First-principles data

formula & case & method & substitution energy [eV] \\
\hline
C15 NbCr2 & antimony-for-niobium substitution (Sb(Nb)), 1 of 8 replaced & optB88-vdW & 0.50 \\